First-principles data

Hf3ZrN2 (C2/m) / r2SCAN / elastic constant (C46): -6.9 GPa